Simulation summary

Task: estimate the DD-PBE0 on HSE06 geometries result for a F_O center in monoclinic hafnium dioxide (charge 0, spin 1/2, on the O site with 3 Hf at a mean 2.08 Å, about C1 symmetry, nucleus: Hf with 7 O at 2.04 to 2.26 Å, 5.66 Å from the atom with the most spin) (remark: hardly checked against measurements for such a metal; the orbital term is left out, and may be large; the isotropic part lacks core polarization).
Answer: ¹⁷⁷Hf isotropic hyperfine parameter a_iso 17.9 MHz and ¹⁷⁷Hf dipolar HFC A_dip (A∥ = A_iso + 2A_dip) -0.44 MHz